Calculated properties

crystal	system	method	remark	result
bare monoclinic HfO$_2$(-111) substrate	ordered monolayer of the thiol C11H24S (R-SH → RS* + H*, R = undecyl, H* on a surface anion), 2.29 molecules per nm², 1 per cell	rev-vdW-DF2	this kind of calculation missed its lab check; such changes were mostly too negative	change in work function after coating, taken as the vacuum-level step with band bending neglected -0.80 eV
isolated neutral As–Nb diatomic system	lowest electronic state found, relative to the separate atoms	scalar-relativistic MP2	not checked against measurements	V(r = 0.4 Å) 3994.3 eV; V(r = 0.45 Å) 2875.6 eV; V(r = 0.5 Å) 2125.9 eV; V(r = 0.6 Å) 1121.9 eV; V(r = 0.7 Å) 634.6 eV; V(r = 0.8 Å) 385.2 eV